Relaxed structures from a DFT study of interstitial O near the interface of amorphous Al2O3 on amorphous InGaZnO4

They can include metastable forms and reference structures, such as a clean host or a free molecule. Learned potentials proposed many of the starting structures, and made any amorphous part.

A periodic cell (Al104Ga40In40O317Zn40, charge +2, net moment 2 μB), relaxed in HSE06:
541
Lattice="11 11 0 -11 11 0 0 0 25.6374" pbc="T T T"
O -3.428 9.458 0.207
O 0.256 9.89 0.195
O 0.238 20.895 0.219
Ga -2.731 3.743 0.336
O 7.545 9.446 0.261
Ga -2.723 14.704 0.303
O 5.533 7.12 0.368
In 2.549 3.915 0.475
In 2.566 14.962 0.502
O -5.299 7.203 0.68
Zn -4.101 11.205 0.659
Zn 6.916 11.236 0.689
Zn -7.445 11.526 0.68
Zn 3.53 11.551 0.685
In -1.607 9.06 1.042
Ga -5.353 16.283 1.009
O -2.094 16.309 1.027
O -2.05 5.312 1.098
In -7.438 7.519 1.068
In 3.505 7.48 1.092
O 1.355 7.705 1.118
O -5.093 14.241 1.144
Ga 5.674 16.319 1.087
In -0.09 17.107 1.146
O 1.356 18.688 1.109
In -1.605 20.063 1.068
In -0.077 6.115 1.167
O 5.85 14.223 1.19
O 3.801 5.356 1.289
O 3.822 16.402 1.291
O -1.936 2.657 1.614
Zn -0.03 2.873 1.631
O -7.677 9.797 1.592
O 3.324 9.793 1.565
O -7.921 13.202 1.627
O 3.049 13.218 1.642
O -1.899 13.662 1.609
Zn 0.008 13.852 1.61
O 0.378 0.945 1.722
O 0.405 11.918 1.702
Zn -9.556 9.623 1.812
Zn 1.444 9.669 1.806
O 0.899 4.462 2.183
O 0.896 15.464 2.18
O -5.204 11.294 2.313
O 5.789 11.29 2.329
O -1.344 7.524 2.516
O -2.206 10.561 2.458
O 8.784 10.56 2.477
Ga -5.188 13.115 2.542
O -1.365 18.499 2.513
Ga 5.799 13.108 2.586
O -4.648 16.621 2.781
O -4.638 5.559 2.871
Zn -2.601 16.777 2.895
Zn -2.577 5.805 2.954
O 4.307 7.698 3.046
O -6.728 7.695 3.076
Ga -0.639 11.281 3.065
Ga 10.356 11.278 3.081
In 4.263 9.881 3.446
Ga -8.146 13.02 3.428
Ga 2.839 13.023 3.442
Zn -2.154 2.848 3.526
O 0.405 9.719 3.479
In -6.75 9.87 3.476
Zn -2.136 13.854 3.516
O 0.386 20.701 3.474
O 1.085 6.718 3.696
O 1.056 17.7 3.705
O 7.157 13.043 3.826
O -3.837 13.058 3.793
Ga -0.241 7.97 3.938
O -6.392 13.68 3.851
O 4.592 13.663 3.896
Zn -6.002 15.692 3.928
Ga -0.271 18.947 3.945
Ga 1.361 4.874 3.958
Zn 4.982 15.675 3.997
Ga 1.337 15.861 3.97
In -3.63 10.91 4.111
O 2.897 11.343 4.11
O -8.103 11.351 4.134
In 7.372 10.911 4.153
O -1.72 15.567 4.23
O 1.65 3.01 4.348
O -1.696 4.539 4.26
Zn 2.902 7.117 4.28
In -4.997 7.331 4.273
In 6.009 7.343 4.299
Zn 2.869 18.105 4.271
O -4.983 9.389 4.397
O 6.012 9.396 4.405
O 1.62 13.998 4.356
O -0.885 1.446 4.475
O 3.222 5.183 4.548
O -0.888 12.447 4.462
O 3.196 16.169 4.58
O -3.112 6.896 4.979
Zn -9.412 10.171 5.015
Zn 1.609 10.175 5.023
O -3.12 17.922 5.016
O -8.046 8.828 5.121
O 2.985 8.837 5.116
O -2.258 10.063 5.47
O 8.744 10.075 5.505
Ga -5.274 13.425 5.47
Ga 5.691 13.406 5.522
O -4.823 15.234 5.475
O 6.162 15.207 5.535
Zn 0.138 2.956 5.651
O -0.371 8.117 5.73
Zn 0.141 13.946 5.686
O -0.385 19.108 5.735
O 0.87 4.915 5.88
In -2.759 5.007 5.942
O -4.415 11.891 5.919
O 0.846 15.907 5.894
In -2.759 16.024 5.935
O 6.572 11.887 5.962
O -5.952 6.84 6.11
O 5.039 6.856 6.122
In 2.805 4.045 6.357
In 2.781 15.057 6.404
In -2.353 8.228 6.537
In -1.235 11.53 6.454
In 9.78 11.536 6.487
O -6.836 13.338 6.561
O 4.129 13.337 6.605
In -2.35 19.241 6.579
Zn 0.287 6.551 6.705
O -10.181 10.738 6.712
O 0.824 10.745 6.717
Zn 0.269 17.544 6.719
In -7.139 8.298 6.92
In 3.871 8.324 6.937
O -1.25 2.597 7.022
O -1.263 13.584 7.022
Zn -8.232 11.949 7.079
Zn 2.733 11.948 7.133
O 1.515 2.53 7.154
O 1.495 13.542 7.201
O -1.611 6.317 7.342
O -6.845 10.4 7.276
O 4.152 10.413 7.315
Zn -5.367 5.4 7.367
Zn -5.367 16.412 7.365
O -1.62 17.313 7.369
O 1.743 7.717 7.602
In -4.628 10.82 7.641
O 1.728 18.701 7.605
In 6.374 10.835 7.696
O -3.566 4.433 7.773
O -3.942 8.817 7.784
O 7.055 8.832 7.817
O -3.582 15.424 7.754
Ga 0.827 9.324 7.917
Ga 0.825 20.318 7.908
O 4.001 4.503 7.989
O 3.995 15.51 8.03
O -2.556 11.411 8.12
O 8.453 11.425 8.157
In -2.91 13.545 8.473
In 8.093 13.555 8.469
Ga -6.56 13.727 8.528
O -0.857 9.069 8.649
O -4.905 12.874 8.637
Ga 4.416 13.72 8.566
O -0.866 20.064 8.627
O 6.088 12.896 8.666
In 0.279 3.025 8.777
In 0.243 14.014 8.825
Zn -2.45 5.531 8.979
O -6.809 8.333 9.011
O 4.207 8.347 9.04
Zn -2.469 16.5 8.996
O -7.651 12.185 9.104
O 3.331 12.18 9.142
Ga -7.112 10.234 9.165
Ga 3.892 10.245 9.209
O -5.075 6.12 9.261
O 5.926 6.127 9.264
O -9.02 9.785 9.34
O 1.979 9.782 9.357
O -0.018 1.113 9.541
O -1.543 3.805 9.577
Zn 2.274 7.632 9.572
In -4.711 8.149 9.618
In 6.304 8.151 9.647
O -0.034 12.102 9.591
O -1.582 14.777 9.611
Zn 2.256 18.612 9.569
O -5.302 10.375 9.77
O 5.7 10.405 9.821
In -1.626 10.893 9.942
O 1.725 3.89 9.971
In 9.39 10.941 9.997
O 1.69 14.894 9.998
Ga -0.999 7.899 10.135
Zn -9.32 11.529 10.136
Ga -1.018 18.893 10.101
O -2.661 7.058 10.205
Zn 1.663 11.509 10.184
O -2.674 18.046 10.216
O -6.432 14.443 10.346
Ga 4.692 16.292 10.33
Ga 4.72 5.302 10.357
O 0.513 6.935 10.371
O 4.53 14.429 10.382
O 0.489 17.933 10.39
Zn -4.854 12.224 10.539
Zn 6.138 12.281 10.584
O -2.903 12.454 10.579
O 8.096 12.514 10.586
O 3.232 6.444 10.77
O 3.213 17.427 10.753
Ga 2.922 3.008 11.143
Ga 2.872 14.012 11.183
O -1.244 9.361 11.302
O -1.258 20.347 11.287
In 1.306 5.36 11.543
In -1.786 2.929 11.599
In 1.227 16.339 11.578
O -8.767 12.417 11.719
In -1.816 13.81 11.698
O 2.197 12.412 11.758
Zn -3.479 6.275 11.926
O -5.108 8.47 11.938
O -7.624 9.346 11.876
O 3.4 9.384 11.882
O -5.559 5.921 12.001
O 5.457 5.943 12.021
Ga -6.776 7.508 11.978
Ga 4.242 7.537 11.998
O 5.903 8.505 11.984
Zn -3.455 17.235 11.956
O -0.018 3.743 12.121
O -5.727 12.204 12.234
O -0.053 14.687 12.156
O 5.297 12.238 12.303
O -2.868 4.532 12.377
Zn -6.002 10.317 12.4
Zn 5.025 10.35 12.423
O -2.872 15.484 12.398
O 2.896 4.236 12.482
O 2.842 15.256 12.506
O -0.78 1.143 12.639
O -0.836 12.143 12.847
Ga -1.193 19.804 13.049
Ga 1.028 1.291 13.078
Ga -1.198 8.894 13.086
Ga 0.987 12.286 13.128
O -2.705 7.721 13.207
O -2.716 18.694 13.203
Zn 4.387 4.891 13.426
O 0.576 8.264 13.408
Ga -8.719 9.087 13.353
Ga 2.308 9.133 13.363
Zn 4.355 15.907 13.411
O 0.559 19.22 13.436
O 3.303 7.372 13.543
O 3.282 18.317 13.522
O 0.752 5.581 13.638
Ga -5.049 13.02 13.694
O 0.594 16.565 13.652
Al 0.063 4.013 13.85
Ga -4.324 8.399 13.751
Ga 6.701 8.432 13.781
Ga 5.932 13.083 13.77
O -3.205 13.174 13.81
O 7.804 13.224 13.792
O -9.483 10.748 13.94
Al 0.011 14.954 13.902
O 1.521 10.745 13.978
O -5.118 14.822 14.036
Al -3.191 4.08 14.052
O -4.764 10.147 14.065
O 6.287 10.186 14.117
O 5.9 14.888 14.053
Al -3.227 15.043 14.067
O 1.001 2.606 14.358
O 1.06 13.623 14.365
O 9.488 9.858 14.5
In 9.281 11.935 14.477
Al 0.713 6.964 14.626
O -1.498 9.907 14.565
Al 0.65 17.921 14.673
O -1.446 4.021 14.771
In -1.701 12.033 14.8
O -1.51 14.835 14.834
O -3.524 16.572 15.036
O -3.521 5.534 15.087
O -7.936 9.184 15.122
O -5.254 7.548 15.21
O 3.117 9.231 15.16
Al -7.361 7.46 15.336
O 5.751 7.65 15.267
O 4.172 5.71 15.376
Al 3.679 7.519 15.355
O -5.674 12.418 15.375
O 4.113 16.643 15.356
O -0.771 7.21 15.527
O 5.361 12.45 15.467
O -0.812 18.213 15.601
Al -9.07 10.415 15.685
Al 1.91 10.389 15.718
Al -4.816 10.885 15.664
Al 6.247 10.936 15.709
Al -5.189 5.581 15.807
O 2.008 6.765 15.764
Al -5.135 16.668 15.85
O 1.974 17.71 15.766
O 3.121 3.428 15.877
Al -2.31 6.465 16.014
Al -1.166 8.929 15.998
O 3.091 14.333 15.971
Al -1.181 19.952 16.004
Al 1.513 2.575 16.086
Al 1.396 13.497 16.138
Al -2.374 17.474 16.092
Al 2.558 5.099 16.164
O -3.172 11.242 16.212
O 7.916 11.268 16.173
Al 2.498 16.002 16.152
O -0.741 1.805 16.254
O -8.801 12 16.316
O 0.73 4.227 16.414
O -2.789 8.191 16.366
O 8.191 8.252 16.391
O 0.44 9.595 16.439
O 2.216 11.955 16.357
O -0.462 12.848 16.413
Al -6.356 13.73 16.427
O 0.715 15.231 16.403
O 0.416 20.684 16.397
Al -1.117 3.695 16.577
Al 4.585 13.667 16.579
Al -1.135 14.547 16.661
O -5.469 9.697 16.774
O -5.226 15.076 16.791
Al -4.49 8.148 16.907
O 5.61 9.848 16.938
O 5.709 15.033 16.852
O -2.853 2.962 16.952
Al 6.504 8.216 16.967
O -2.005 5.209 17.23
Al 8.771 12.366 17.192
O -2.913 13.73 17.194
O -2.07 16.091 17.185
O -7.041 7.634 17.288
O 4.018 7.684 17.349
O -4.365 6.312 17.369
O -4.312 17.377 17.356
Al -3.704 4.374 17.573
Al -3.675 15.232 17.61
O -8.278 10.138 17.651
O 2.681 10.104 17.743
Al -6.81 9.278 17.83
Al -3.099 12.086 17.761
O 2.62 5.245 17.935
Al 4.2 9.343 17.888
O -6.7 12.893 17.923
O 2.598 16.192 17.913
O 1.536 2.519 18.11
O 4.263 12.734 18.096
O 1.519 13.498 18.146
Al 0.967 20.564 18.106
Al 0.956 9.484 18.17
Al 2.504 11.938 18.191
Al -8.354 12.004 18.165
Al 2.739 17.862 18.348
O -0.741 3.404 18.486
Al 1.145 4.317 18.503
Al 2.857 6.892 18.475
O -0.728 14.46 18.522
Al 1.128 15.29 18.513
O 1.399 7.845 18.633
O -4.52 11.477 18.631
O 1.372 18.925 18.55
O -0.795 20.063 18.605
O -4.278 8.444 18.688
O -0.788 9.019 18.678
O 9.502 11.748 18.658
O 7.047 12.536 18.704
Al -0.149 12.771 18.729
O 6.682 8.421 18.759
O 0.819 11.162 18.85
O -1.689 11.761 18.756
Al 0.001 1.8 18.86
O 0.079 5.673 18.917
O -10.058 11.178 18.91
O 0.108 16.718 18.872
Al -3.816 6.745 19.141
Al -3.801 17.713 19.136
Al -1.576 4.977 19.237
Al -1.539 16.007 19.21
O -3.566 4.654 19.326
Al -0.34 7.354 19.316
O -3.518 15.66 19.309
O -2.068 17.792 19.301
Al -0.309 18.401 19.265
O -2.094 6.76 19.391
Al -5.872 12.444 19.464
O -6.466 9.31 19.62
O 4.49 9.435 19.641
Al 9.456 10.261 19.64
O 7.689 12.996 19.601
Al -1.526 10.267 19.687
Al -4.629 9.907 19.777
Al 4.66 12.605 19.815
O -7.628 11.84 19.884
Al 6.249 9.682 19.978
O 3.422 17.749 19.975
O 3.564 6.696 20.105
O 3.085 11.768 20.122
O 1.843 4.198 20.313
O -5.088 6.371 20.326
O 1.858 15.232 20.314
O 6.041 6.279 20.401
O 7.933 10.096 20.431
O -4.995 13.729 20.443
O -3.027 10.104 20.497
O 0.39 12.894 20.504
O 0.441 1.86 20.581
O 5.76 11.429 20.583
O 5.653 13.884 20.606
Al -6.187 7.742 20.747
Al 0.961 11.19 20.734
O 1.834 9.578 20.768
Al -10.046 11.122 20.788
Al -4.789 15.513 20.763
Al 6.044 15.662 20.835
O -8.945 9.715 20.877
O -5.422 11.294 20.878
O -1.253 15.702 20.947
O -1.259 4.612 20.969
Al 3.509 10.111 21.022
Al -7.241 10.427 20.954
O 0.076 18.463 20.994
Al 2.92 5.378 21.06
O 0.002 7.37 21.053
O -0.618 10.435 21.134
O 10.366 10.386 21.112
Al 2.88 16.479 21.061
Al 4.945 7.392 21.243
Al 1.317 3 21.5
O -4.82 8.738 21.455
O 6.198 8.727 21.532
Al 1.27 14.022 21.455
O 4.356 4.482 21.641
O 4.306 15.676 21.742
Al 0.024 5.693 21.825
Al 1.517 8.083 21.78
Al -4.385 12.596 21.808
Al 6.562 12.671 21.811
Al 0.012 16.781 21.81
Al 1.635 19.136 21.788
O -7.401 8.227 22.022
O 3.566 8.438 22.016
O 1.823 6.26 22.136
Al -3.425 9.574 22.13
Al 7.618 9.632 22.129
O -2.74 13.32 22.24
O 1.77 17.275 22.169
O -3.883 4.862 22.318
O 8.197 13.364 22.27
O -3.824 15.798 22.299
Al -2.201 4.214 22.416
Al -2.129 15.176 22.402
O 1.063 11.365 22.535
O -8.332 13.38 22.503
O 2.669 13.483 22.498
O -10.014 11.368 22.589
O 0.407 14.978 22.631
O 0.492 3.995 22.66
O 3.904 10.96 22.668
O -7.138 10.904 22.761
Al -0.411 10.22 22.884
O 6.933 11.102 22.92
Al -6.87 14.267 22.895
Al 4.117 14.393 22.944
Al -0.425 21.211 22.908
O 5.076 6.683 23.033
O -1.961 9.043 22.991
O 9.031 9.075 23.015
O -3.999 11.075 22.998
O -1.261 5.882 23.097
O -5.406 13.311 23.11
O -1.261 16.934 23.084
O 5.551 13.341 23.15
O 0.708 8.793 23.279
Al -8.545 11.788 23.328
Al 2.499 11.87 23.277
O 0.708 19.798 23.281
Al -4.482 16.794 23.609
Al -4.453 5.763 23.744
O -5.982 6.482 23.692
Al -6.867 7.942 23.652
Al 4.098 8.048 23.651
Al -5.644 10.849 23.727
Al 5.333 10.903 23.725
Al -1.735 7.432 23.755
Al -1.754 18.445 23.771
Al -2.292 12.713 23.852
Al 8.699 12.755 23.882
O -3.484 18.182 24.139
O -1.701 3.532 24.2
O -3.429 7.149 24.2
O -0.994 11.527 24.158
O 9.96 11.532 24.183
O -1.692 14.526 24.196
Al 0.079 3.93 24.336
O -5.642 9.147 24.255
O 5.336 9.194 24.253
Al 0.093 14.906 24.325
O -6.954 14.466 24.651
O 4.05 14.48 24.705
O 2.792 7.988 24.756
O 2.81 19.078 24.774
O 2.168 11.522 24.934
Al 0.998 8.356 25.014
O -8.866 11.52 24.99
Al 5.696 13.647 25.045
Al -5.284 13.656 24.989
O -4.44 15.639 24.99
Al 1.014 19.369 25.015
O -4.325 4.597 25.11
O 0.978 5.129 25.227
O -0.759 7.627 25.229
Al -4.46 8.21 25.19
Al 6.534 8.253 25.167
O -5.8 11.818 25.223
O 5.181 11.818 25.238
O 7.484 12.943 25.176
O -3.497 12.975 25.155
O 0.972 16.117 25.22
O -0.785 18.646 25.24
O 0.564 2.563 25.332
O 0.583 13.545 25.318
Al 0.422 0.731 25.5
Al 0.451 11.721 25.464
